## elementary step WO₂Cl₂* + Si* → WO₂Cl* + SiCl* on W(110)
rev-vdW-DF2 results
length of the breaking W-Cl bond in the transition state: 2.90 angstrom
transition-state Cl–Si distance for the bond being formed: 2.29 angstrom
TS imaginary mode frequency with a frozen slab (absolute value): 89 cm^-1
net adsorbate charge at the transition state from Bader analysis: -1.44 e
zero-point energy contribution to the forward activation barrier: 0.00 eV